First-principles data

Formula  Space group  Case  Theory  Remark  Result  lab value
MgScZr₂  #99  -  DFT (r2SCAN)  -  resistivity–mean free path product in the basal plane 13.21 10⁻¹⁶ Ω m²; ρ_0λ along c 44.11 10⁻¹⁶ Ω m²  -
SrCaHgF₆  #44  -  DFT (LDA)  -  θ_D^el 335.1 K  -
Ni3Sn4  C2/m  -  r2SCAN-L  -  theoretical VBM–CBM gap 0.0 eV  band gap 0 eV (metallic, no gap)
Heusler ScCu2In  Fm-3m  -2% biaxial strain in the (001) plane  DFT (LDA)  -  average DOS within approximately ±0.2 eV of the Fermi level 0.348 states/eV per atom; ⟨v_F⟩ 5.885 10⁵ m/s; strain energy per atom 5.237 meV per atom; average in-plane normal stress (+ tensile, − compressive) -2.570 GPa  -
V₃Fe₅  #155  with the lattice vectors of Mn₃Fe₅  DFT (PBEsol)  doubtful: two programs disagree under PBEsol  net spin moment 0.2 μB/atom  -
BaCa₂LaNi  #123  -  MACE-MPA-0 (machine-learned potential)  -  bulk elastic modulus 23 GPa  -
Al₈NP₇  #115  -  DFT (PBEsol)  -  wavenumber of the lowest-lying optical phonon at the Brillouin zone centre (negative if imaginary) 118.9 cm^-1  -
Nb₆MoZn  #139  -  DFT (LDA)  -  average DOS within approximately ±0.2 eV of the Fermi level 1.109 states/eV per atom  -
LiCu₃  #25  with the lattice vectors of PdCu₃  DFT (r2SCAN)  doubtful  ⟨v_F⟩ 8.750 10⁵ m/s  -
CoInSi  #11  ε_biax = +3% in the (010) plane  hybrid DFT (HSE06)  -  V/N 16 Å³ per atom  -
K₃RbAu₂P₂  #6  -  DFT (r2SCAN)  doubtful  m_h* (harmonic average over directions) 1.663 m_0  -
Co₂HfV  #123  -  rev-vdW-DF2  -  average DOS within approximately ±0.4 eV of the Fermi level 1.096 states/eV per atom; spin polarisation in the vicinity of the Fermi level 49.78 %; largest on-site spin moment 1.125 μB  -
Cd2Mn3SSe4  R3m  on the lattice of Cd2Zn3SSe4  PBEsol+DMFT  -  highest long-lived on-site d-electron moment in the paramagnetic (PM) phase 4.781 μB; largest instantaneous d-shell magnetic moment 4.804 μB  -
Al₃P₂As  #156  ε_biax = +0.75% in the (0001) plane  DFT (r2SCAN)  -  V/N 21 Å³ per atom  -
Hf4Al2CB  P-3m1  -  DFT (r2SCAN)  -  e-ph resistivity at 300 K (I ∥ ab) 27.61 uOhm cm; phonon-induced electrical resistivity in the c direction at 300 K 286.2 uOhm cm; λ 0.620; 300 K electron mean free path 4.648 nm  -
cherepanovite (rhodium monoarsenide)  -  -  PET-OMat-S (machine-learned potential)  -  formation enthalpy -0.5 eV/atom  -